SnCdAt4 (P21/m, no. 11) was studied in r2SCAN (remark: doubtful: it includes the strain energy of another functional's geometry), where its energy of mixing from CdAt2 and SnAt2 in the R-3m structure equals 9.450 meV/atom.